First-principles data

Compound	Case	Functional	Remark	Bond dissociation enthalpy at 298 K [kJ mol⁻¹]	Reaction entropy at 298 K and 1 bar [J/(mol K)]
gas-phase reaction BCl2(Me-amd) → BCl(Me-amd) + Cl	Me-amd: N,N'-dimethylacetamidinato	PBE0-D3(BJ)	not checked against measurements	425.6	138
gas-phase reaction Hf(nBu)(NMe2)3 → Hf(NMe2)3 + nBu	-	PBE0-D3(BJ)	not checked against measurements	302.9	199